r²SCAN+rVV10 run on Ge_1 on Ag(100) finished: d_min(adatom–Ag) at the lowest-energy adsorption site = 2.56 Å, vertical distance above the outermost atom of the clean surface, at the minimum-energy site = 1.45 Å, QTAIM (Bader) charge at the minimum-energy site = 0.13 e, adatom local spin magnetic moment, magnitude, by Hirshfeld analysis at the energetically most favorable site = 0.00 μB